{"formula": "BaHF3", "sg": "Pna21", "xc": "DFT (PBE)", "net moment [μB/atom]": 0.0}
{"formula": "KAsS2", "sg": "Cc", "xc": "r2SCAN meta-GGA", "net moment [μB/atom]": 0.0}
{"formula": "CrPSe3", "sg": "C2/m", "xc": "r2SCAN meta-GGA", "net moment [μB/atom]": 0.0}
{"formula": "Sc2V5O8", "sg": "C222", "xc": "r²SCAN+U", "net moment [μB/atom]": 0.0}
{"formula": "Ag5Lu2O6", "sg": "P-31m", "xc": "r2SCAN meta-GGA", "net moment [μB/atom]": 0.1}
{"formula": "Rb4PdSb4", "sg": "C2/m", "xc": "r²SCAN+rVV10", "net moment [μB/atom]": 0.0}
{"formula": "hexagonal antiperovskite Ba3SbN", "xc": "DFT (PBE)", "net moment [μB/atom]": 0.0}
{"formula": "VBr2", "sg": "Fd-3m", "xc": "r²SCAN+U", "net moment [μB/atom]": 0.0}
{"formula": "Na5Fe4O9", "sg": "P-3m1", "xc": "r²SCAN+U", "remark": "the magnetic order is undecided", "net moment [μB/atom]": 0.0}
{"formula": "Ag4SeS", "sg": "Amm2", "xc": "r2SCAN meta-GGA", "net moment [μB/atom]": 0.0}
{"formula": "ZrSiSe", "sg": "P4/nmm", "xc": "DFT (PBE)", "net moment [μB/atom]": 0.0}
{"formula": "NaY2FeO6", "sg": "P21/c", "xc": "DFT (PBE)", "net moment [μB/atom]": 0.0}
{"formula": "Y2Rh3PtSi4", "sg": "P4mm", "xc": "r2SCAN meta-GGA", "net moment [μB/atom]": 0.0}
{"formula": "PuZr2Si2Sb2", "sg": "I4/mmm", "xc": "DFT (PBE)", "net moment [μB/atom]": 0.8}
{"formula": "Sr2MnTeO6", "sg": "P21/c", "xc": "r2SCAN meta-GGA", "net moment [μB/atom]": 0.0}
{"formula": "RbAl2NbO6", "sg": "P-31m", "xc": "r²SCAN+rVV10", "net moment [μB/atom]": 0.0}
{"formula": "Mn7O12", "sg": "C2/m", "xc": "DFT (PBE)", "net moment [μB/atom]": 0.3}
{"formula": "LiFeSe2", "sg": "Pc", "xc": "r²SCAN+rVV10", "net moment [μB/atom]": 0.0}
{"formula": "Ca2BN2(N3)", "sg": "I-4m2", "xc": "r2SCAN meta-GGA", "net moment [μB/atom]": 0.0}
{"formula": "Na2LiSb", "sg": "F-43m", "xc": "HSE06 hybrid DFT", "net moment [μB/atom]": 0.0}
{"formula": "VOs3", "sg": "Pm-3m", "xc": "DFT (PBE)", "net moment [μB/atom]": 0.0}
{"formula": "VRe2O8", "sg": "P-3m1", "xc": "r²SCAN+rVV10", "net moment [μB/atom]": 0.0}
{"formula": "RbGd3O4F2", "sg": "P-3m1", "xc": "r²SCAN+rVV10", "net moment [μB/atom]": 0.0}
{"formula": "YBiBr6", "sg": "C2/m", "xc": "r²SCAN+D4", "net moment [μB/atom]": 0.0}